Simulation summary

Task: estimate the r²SCAN result for CaMgCoSnS4 (space group Pm).
Answer: theoretical band gap 0.2 eV

Task: estimate the r²SCAN result for Mn₄Sm₂Ba₂O₁₁ (space group P2, No. 3) (remark: 4f levels left out).
Answer: theoretical band gap 0.0 eV

Q: What does r²SCAN give for La2Fe3Si4 (space group Cmcm) (no spin)?
A: The density ρ is 6.04 g cm⁻³, the E_coh is 4.97 eV/atom and the N(EF) is 0.539 per eV per atom.

Task: estimate the HSE06 result for AuCo₂Cu₂CaGe₂O₁₂ (space group Pnnn, No. 48).
Answer: theoretical band gap 1.8 eV